Calculated properties

With HSE06 on r2SCAN geometries, we obtain for Zn_i in amorphous Si4O5N2 (mean over the most stable site of each cell) (remark: not checked against measurements; a learned potential made the glass; charge or spin leaves the guest in some cells) a transition level ε(2+/+) measured from the VBM of 2.04 eV and a transition level ε(+/0) measured from the VBM of 2.17 eV.

Calculations on the acid-hydrolytic rupture of the Si–N linkage of Si(NHSiH3)(NH2)2-NH2 (a molecular model of silicon nitride) by H3O⁺ in aqueous media (3 added explicit waters, c(etchant) = 1 mol/L, along the associative path) with ωB97M-V/SMD//B3LYP-D4 (remark: this method missed its lab check) yield a Gibbs free energy change from the separated reactants to the product complex at 25 °C of -116.1 kJ/mol.

Calculations on the reaction HCl(g) → HCl(surface, split or whole) on rearranged form of amorphous SiO2 with OH, after adsorbing 1.4 HCl per nm² (1.45 nm² cell) with rev-vdW-DF2//r2SCAN+rVV10 (remark: not checked against measurements; a rebuilt layer, which a real surface needn't reach; one patch of a glass that a learned potential made) yield an integral reaction energy at this coverage, averaged from zero coverage of -0.65 eV and an average ΔE of reaction over the coverage range from 0.7 per nm² to the present coverage of -0.82 eV.

With scalar-relativistic LDA, we obtain for an isolated neutral F–Ba atom pair (ΔE = E_pair − ΣE_atom, lowest electronic state identified) (remark: not checked against measurements) a pair potential V(r) at r = 1.8 Å of -5.832 eV.

With r2SCAN+rVV10//rev-vdW-DF2, we obtain for N(CH3)2(a) + CH3OH(a) → HN(CH3)2(a) + CH3O(a) on a Mo(321) surface (remark: the same calculation in rev-vdW-DF2 missed its lab check) an E_act vs. separately adsorbed reactants of 0.57 eV.

Calculations on an adlayer of CH3O on N-terminated ε-TaN(10-11) (1.12 nm² cell) with optB88-vdW//rev-vdW-DF2 (remark: not checked against measurements; the surface itself rearranges; a forced packing, past saturation) yield an average formation energy ΔE_form per adsorbed species at 11.6 adsorbates/nm², with gaseous CH4, H2O and H2 as references of -0.11 eV and an average formation energy ΔE_form per adsorbed species at 12.5 adsorbates/nm², with gaseous CH4, H2O and H2 as references of 0.16 eV.

With RPBE//r2SCAN+rVV10, we obtain for the reaction C6H6N* + H2O → aniline + OH* at a full inhibitor layer of aniline (bound by aniline → C6H6N* + ½ H2; 4.5 per nm²) on bare TiN(100) (1.78 nm² cell) (remark: r2SCAN+rVV10 missed its lab check on layers' densities and losses) an energy barrier with respect to the adsorbed state of 0.14 eV, a TS energy relative to separated reactants of -0.15 eV, an energy of the adsorbed products relative to the separated reactants of -0.46 eV, a reaction energy between isolated reactants and isolated products of -0.41 eV, an overall energy change from isolated reactants to isolated products (with annealing of the surface) of -0.32 eV and a ΔE_des (gaseous product) of 0.05 eV.

Calculations on w-GaN:Sc with Sc at 16.7% of cation sites ((0001) film, +3% biaxial strain, one Ga40Sc8N48 SQS, lowest-barrier unconstrained switching path found, 48 f.u.) with HSE06 on r2SCAN+rVV10 geometries (remark: not checked against measurements) yield a ferroelectric switching barrier of 81.1 meV per formula unit.

With ωB97M-V//ωB97X-D3(BJ), we obtain for gaseous MoCp(OH)2 (name: (cyclopentadienyl)dihydroxomolybdenum) (remark: not checked against measurements; a ground state's spin is unsure) an IP_vert of 6.50 eV, an adiabatic ionization potential of 6.23 eV, an E(neutral) − E(anion) with both at the neutral equilibrium geometry of 0.05 eV and an adiabatic EA of 0.78 eV.

With ωB97M-V//ωB97X-D3(BJ), we obtain for the gas-phase dissociation NiCl2(NMe3)⁻ → NiCl(NMe3) + Cl⁻ (remark: not checked against measurements; an electronic state is unsure) a reaction energy for dissociation at 0 K of 1.73 eV.

Calculations on the gas-phase addition WO2Cl2 + BH3 → WH(O)(BH2O)Cl2 with r2SCAN-D4//ωB97X-D3(BJ) (remark: not checked against measurements) yield an enthalpy change of the reaction at 298 K of -97.0 kJ/mol.

Calculations on a C atom (bonded to 3 C) of intact adsorbed benzaldehyde on hydroxylated monoclinic HfO2(-111) surface (2.3 terminal OH/nm², 2.3 bridging OH/nm²) (adsorbate coverage of 0.76 per nm²) with HSE06 ΔSCF on r2SCAN+rVV10 geometries (remark: not checked against measurements) yield a core-level C 1s binding-energy shift (relative to C bonded to 3 C in gaseous benzaldehyde) of 0.07 eV.